ωB97M-V//r2SCAN+rVV10 predicts that F2 adsorbed on bare amorphous InGaZnO4 (coverage 0.86 per nm², intact) (remark: not checked against measurements; one small patch, and a learned potential made the glass; at best metastable, as a reacted form is lower in r2SCAN+rVV10) has an adsorption energy, negative when adsorption is favourable of -0.11 eV. RPBE//r2SCAN+rVV10 gives the etch step *Al + *OH + HBr(g) → *Al-Br + H2O(g) (HBr turning OH into H2O) on a-Al2O3, surface OH number density = 7.2 per nm² (in-plane supercell area: 1.11 nm2) (remark: not checked against measurements; a better way to the gas may need less; one patch of a glass that a learned potential made; other bonds change too; the surface is metastable, as it has a lower form) a desorption energy of the gaseous reaction product of 0.01 eV. DFT-PBEsol gives bcc molybdenum (remark: not checked against measurements) a total Fermi surface area, summed over both spins of 52.1 Å⁻², a mean Fermi velocity v_F of 9.34 ×10⁵ m/s and a density of states at the Fermi level of 0.583 states/(eV atom). optB88-vdW//rev-vdW-DF2 gives the formation of Ta(HCl)NCl* from Ta(NH)Cl2* on the N-terminated (10-11) facet of ε-phase TaN (remark: the same calculation in rev-vdW-DF2 missed its lab check; only an estimate, as no saddle converged; further bonds break past the saddle) a reaction barrier measured from the adsorbed reactant of 2.59 eV. RPBE//rev-vdW-DF2 gives monoclinic Nb12O29 (remark: not checked against measurements; has imaginary modes; open d shells are described poorly without a U) a ΔG_f(200 °C) from Nb(s) and O2(g, 1 bar), harmonic approximation of -2.190 eV atom⁻¹, a ΔG_f(300 °C) from Nb(s) and O2(g, 1 bar), harmonic approximation of -2.126 eV atom⁻¹ and a ΔG_f(400 °C) from Nb(s) and O2(g, 1 bar), harmonic approximation of -2.063 eV atom⁻¹. r2SCAN+rVV10 on rescaled rev-vdW-DF2 geometries gives Ga in place of one Ti atom 1.3 Å below the Al-terminated Al3Ti(110) surface (Ga relaxes off the site) (remark: the same calculation in rev-vdW-DF2 missed its lab check on pure metals) a substitution energy of Ga for Ti (Ga referenced to gas-phase GaH3 minus 3/2 H2, Ti to solid Ti) of 0.42 eV and a segregation energy relative to the equivalent site 4.0 Å below the surface (negative if this site is favored) of -0.10 eV. r2SCAN+rVV10 gives a surface Hf atom (bonded to 6 O, and to N of the adsorbate; 1.8 Å below the adsorbate-free surface's top heavy atom) beside intact adsorbed N2H4 on monoclinic HfO2(-111) hydroxylated to 2.3 bridged and 2.3 terminal OH groups/nm² (surface coverage 0.76 nm⁻²) a Hf-O bond length (min) of 2.06 Å, a largest bond length d(Hf–O) of 2.23 Å and a r(Hf_surf–N_ads) of 2.35 Å. r2SCAN+rVV10 gives OH adsorbed on single-layer WSe2 without a substrate (molecular adsorption, coverage 0.66 nm⁻²) an E_def(surface) of 0.01 eV, an E(adsorbate in adsorbed geometry) − E(relaxed free adsorbate) of 0.00 eV, an interaction energy (E_int) of the distorted fragments, adsorbate and surface of -0.55 eV, a non-local van der Waals contribution to the adsorption energy of -0.10 eV, a zero-point vibrational energy difference upon adsorption of 0.08 eV and an ω_max of the adsorbate (harmonic) of 3732 1/cm. PBE0-D3(BJ)//ωB97X-D3(BJ) predicts that gaseous CoCp(C2H4)2⁺ (doublet, cation of: (cyclopentadienyl)bis(ethylene)cobalt) has an electronic energy of the quartet relative to the doublet of 0.28 eV. harmonic transition-state theory on RPBE//rev-vdW-DF2 gives the reaction cyclo[CCHCHCHCHCH]* → cyclo[CCCHCHCHCH]* + H* on Si-terminated tetragonal WSi2(112) a log10(k_f/s⁻¹) at 200 °C of -6.7, a log10(k_f/s⁻¹) at 300 °C of -3.3, a log10(k_f/s⁻¹) at 400 °C of -1.0 and a log10 of the site-normalized backward rate constant in s⁻¹ at unit coverages, 300 °C of -0.1. RPBE ΔSCF on r2SCAN+rVV10 geometries predicts that a Cl atom (bonded to Ta; Cl-Ta 2.36 Å) of intact adsorbed TaCl5 on adsorbate-free CoSi2(111) cut to expose an intact Si-Co-Si sandwich layer (surface coverage 0.91 nm⁻²) (remark: not checked against measurements; at best metastable, as a reacted form is lower; a charge-transfer final state, so the main line may lie higher) has a Cl 2p3/2 CLS w.r.t. Ta-bound Cl in TaCl5(g) (heavy-neighbour distance 2.27 Å, adsorbate-free surface WF added) of -3.26 eV. TASK predicts that O vacancy with 2 added H atoms near the amorphous Al2O3/amorphous InGaZn4O7 interface (6.4 Å deep in a-InGaZn4O7, measured from interface 1) (remark: one site in one model; one charge is only metastable; the glass itself may hold the carrier; the passivant doesn't stay bonded at the defect; a nearby site is lower; a lower state of another sort isn't counted; includes a wider rearrangement of the stack; the same calculation in HSE06 missed its lab check) has a +2/+1 CTL referenced to the VBM of amorphous InGaZn4O7 of 2.72 eV. HSE06 on r2SCAN geometries predicts that an O atom (bonded to 1 In, 1 Ga and 1 Zn; 3.03 Å from the defect) at interstitial H (charge -1; as a hydroxyl; nearest metals Zn at 2.7 Å, Ga at 2.7 Å, Zn at 2.7 Å, In at 2.8 Å and In at 3.0 Å) in amorphous In-Ga-Zn-O (In:Ga:Zn = 4:2:3) (remark: such values missed their lab check; a learned potential made the glass; metals trap two of the electrons, and in HSE06 such forms are almost never as stable as charge +1; includes a lasting rearrangement of the glass) has a ¹⁷O C_Q of 5.49 MHz. PBE0-D3(BJ) predicts that the gas-phase reaction Si(allyl)Cl3 → SiCl3 + allyl has a shortest Si-C bond to the ligand that leaves, measured in the reactant before dissociation of 1.859 Å, an upper end of the range of Si–C distances to the leaving ligand in the optimized reactant structure of 3.718 Å, a total Mayer-Wiberg bond order to the leaving ligand of 0.87, a reciprocal of the compliance constant of the bond that breaks of 285 N/m, a q_Bader(leaving ligand) in the reactant of -0.63 e and an electronic dissociation energy to frozen fragments of 379 kJ/mol. optB88-vdW//rev-vdW-DF2 predicts that the reaction Si3H8* + Cl* → SiH3SiH2SiH2* + HCl* on Mo/Si-terminated tetragonal MoSi2(110) (remark: not checked against measurements; an adsorbate has partly split; a bond is so stretched that an adsorbate may be little more than its pieces) has an energy of reaction with all species adsorbed separately of 1.14 eV. DFT-PBEsol predicts that N-doped tetragonal (P42/nmc) ZrO2 with N on 3.12% of anion sites and charge-compensating O vacancies on 1.56% of O sites (lattice-matched to the (001) plane of the polar phase at -2% biaxial strain, in its own lowest-energy orientation, Zr32O61N2 supercell) (remark: the same calculation in r2SCAN+rVV10 missed its lab check) has a mean static dielectric constant at fixed strain of 44.4, an out-of-plane static dielectric constant at fixed strain, with the fourfold axis along the film normal of 20.9, a lowest principal clamped static permittivity ε^S of 20.9, a median principal value of the static relative permittivity tensor, constant strain of 49.9 and a maximum principal static dielectric constant, strain-clamped of 62.4. r2SCAN + Boltzmann transport gives hcp Ru(0001) with one adsorbed Al atom per cell (101 Å² surface cell) (remark: this method missed its lab check) a 1 − p, with p the Fuchs specularity parameter (0 for specular reflection) of 0.325, an excess resistivity × film thickness per surface, thick-film limit of 2.33 μΩ cm nm, a per-defect diffuse scattering cross section of 29.4 Å² and a Δ(ρd) at 1 defect/nm², relative to the clean surface of 2.10 μΩ cm nm. transition-state theory on optB88-vdW//r2SCAN+rVV10 gives the reaction MoCl5 → MoCl4* + Cl* at a full inhibitor layer of acetic acid (bound by AcOH + OH* → C2H3O2* + H2O; 3.8 per nm²) on OH-terminated disordered RuO2 layer on Ru(0001) at 3.8 OH/nm², modelling native ruthenium oxide (surface cell area 1.57 nm², p = 10 Pa) (remark: not checked against measurements; its electronic state is in doubt; one patch of a glass that a learned potential made; other bonds change too; the product can fall back, so it assumes a further step that takes 1 s; with estimated vibrations) a log10 of the net rate per site in s⁻¹ at 250 °C, for this reaction in the absence of competing ones of 1.8, a log10 of the net rate per site in s⁻¹ at 400 °C, for this reaction in the absence of competing ones of -1.9 and a log10 of the net rate per site in s⁻¹ at 550 °C, for this reaction in the absence of competing ones of -4.2. DFT (r2SCAN) predicts that Ag on Si's site next to interstitial H in diamond cubic Si (Fd-3m) (charge -1, Cs symmetry, local vibrational mode: the 2nd highest of 2) has a Δω_harm (H→D at the defect) of -340.9 1/cm, a harmonic H/D frequency ratio with the defect's H replaced by D of 1.392 and a harmonic frequency shift on substituting ³⁰Si for ²⁸Si at a neighboring site 1.55 Å from the defect H atom of -0.9 1/cm. CCSD(T)//ωB97X-D3(BJ) predicts that the gas-phase dissociative ionization e⁻ + PH2(NEt2) → PH(NEt2) + H⁺ + 2 e⁻ (remark: not checked against measurements) has a thermodynamic energy threshold E_thr at 0 K of 16.70 eV. LAK ΔSCF on r2SCAN geometries gives an O atom (neighbours Ga at 1.91 Å (which has 4 O), In at 2.10 Å (6 O), In at 2.11 Å (5 O); 2.44 Å from the defect) at an O vacancy holding one H (charge -1; as H on metal; the missing O was bonded to 2 In and 2 Ga; nearest metals Ga at 2.0 Å, In at 2.1 Å, In at 2.2 Å, Ga at 2.2 Å and In at 3.5 Å) in amorphous In-Ga-Zn-O (In:Ga:Zn = 3:2:1) (remark: not checked against measurements; a learned potential made the glass; metals trap two of the electrons, and in HSE06 such forms are almost never as stable as charge +1; without the cell's charged background, about 0.2 eV higher per unit of positive charge) an O 1s core-level binding energy shift relative to the O average in the defect-free film of -0.67 eV. r2SCAN ΔSCF on r2SCAN+rVV10 geometries gives a Si atom (in C3H9Si; bonded to 3 C, and to O of the surface) of the adsorbed product of the step SiMe3(NMe2) → SiMe3* + NMe2* on clean h-La2O3(0001) surface (surface coverage 0.83 nm⁻²) (remark: its lab check passed, but had no case like this; the product may have lower forms; a little less sure, as it converged slowly) a Si 2p3/2 core ionization energy (relative to the vacuum level of the surface with no adsorbate, calibrated using one experimental peak) of 105.43 eV. ωB97M-V//r2SCAN+rVV10 gives SiH2I2 on the clean bixbyite Y2O3(111) surface (coverage 0.52 per nm², reacted: split into SiH2I (on O and Y) and I (on Y), 1 I-Si bond opened) (remark: not checked against measurements; other products may be lower) an adsorption energy of the reacted state relative to the gas-phase molecule (negative if exothermic) of -4.65 eV. r2SCAN+rVV10 gives O-deficient, Gd-doped monoclinic ZrO2 (P21/c), 6.25% of cation sites holding Gd and 1.56% of O sites empty for charge neutrality (in-plane lattice fixed to the polar phase's (001) plane at +2% biaxial strain, most stable orientation of this phase, one Zr30Gd2O63 special quasirandom structure) a mass density ρ of 5.895 g/cm^3 and an effective polar-mode frequency of 343 1/cm.